[PET-MAD-S 1.6 (machine-learned potential)] TaW3Mo2 intermetallic (Cmm2): atomic volume = 16 Å³/atom